DFT results

With r2SCAN, we obtain for Y4GaSeS2 (No. 10) a states at the Fermi level of 0.38 per eV per atom. Calculations on LaRhGa4 intermetallic (No. 51) with r2SCAN yield a states at the Fermi level of 0.26 per eV per atom. Calculations on Sc3Au2Al intermetallic (No. 123) with r2SCAN yield a states at the Fermi level of 0.51 per eV per atom. Calculations on La3ZnGe3 (Imm2) with r2SCAN yield a states at the Fermi level of 0.44 per eV per atom. Calculations on Pt6AuIn intermetallic (No. 123) with r2SCAN yield a states at the Fermi level of 0.94 per eV per atom. Calculations on inverse Heusler Mn2CoSi (F-43m) with r2SCAN yield a states at the Fermi level of 0.46 per eV per atom. With r²SCAN+U, we obtain for Mn3Cr5O16 (manganese chromium oxide) (No. 8) a states at the Fermi level of 0.27 per eV per atom. Calculations on Sc4RuCu2In intermetallic (No. 166) with r2SCAN yield a states at the Fermi level of 0.57 per eV per atom. With r2SCAN, we obtain for Y2Au3Ga6 intermetallic (No. 189) a states at the Fermi level of 0.36 per eV per atom. With r2SCAN, we obtain for La2ZnIn3 (Cm) a states at the Fermi level of 0.34 per eV per atom. Calculations on Mg2Pd3Pt3 intermetallic (No. 47) with r2SCAN yield a states at the Fermi level of 1.04 per eV per atom. With r2SCAN, we obtain for Y3Mg2AgAu3 intermetallic (No. 38) a states at the Fermi level of 0.72 per eV per atom. With r2SCAN, we obtain for SrCa2Zn3 intermetallic (No. 123) a states at the Fermi level of 0.68 per eV per atom. With r2SCAN, we obtain for Ca3AgAu2 intermetallic (No. 65) a states at the Fermi level of 0.72 per eV per atom. Calculations on SnNb3O6 (P63/mcm) with r2SCAN yield a states at the Fermi level of 0.24 per eV per atom. Calculations on MgBi2 intermetallic (No. 63) with r²SCAN+rVV10 yield a states at the Fermi level of 0.52 per eV per atom. Calculations on Y4In2O (yttrium indium oxide) (No. 139) with r2SCAN yield a states at the Fermi level of 0.17 per eV per atom. Calculations on La2Ni2Ge (lanthanum nickel germanide) (No. 71) with r2SCAN yield a states at the Fermi level of 0.35 per eV per atom. Calculations on TiSnSe3 (P21/m) with r²SCAN+rVV10 yield a states at the Fermi level of 0.23 per eV per atom. Calculations on Re2Al (I4/mmm) with r2SCAN yield a states at the Fermi level of 0.46 per eV per atom. Calculations on HfIr2Pt (P4/mmm) with r2SCAN yield a states at the Fermi level of 0.40 per eV per atom. Calculations on LaNiCuGaSn (No. 129) with r2SCAN yield a states at the Fermi level of 0.49 per eV per atom. With r2SCAN, we obtain for TiVB2 (titanium vanadium boride) (No. 38) a states at the Fermi level of 0.47 per eV per atom. Calculations on V2Mn2Fe2GeSi (No. 115) with r2SCAN yield a states at the Fermi level of 0.062 per eV per atom.